DFT results

orthorhombic CoNi$_{2}$ (space group Immm) | PBEsol | bulk modulus: 236 GPa